Crystal; Space group; Method; Reflection dip wavelength λ_dip [nm]; Reflectance at the dip [%]
PtZnSn; F-43m; r2SCAN; 430; 28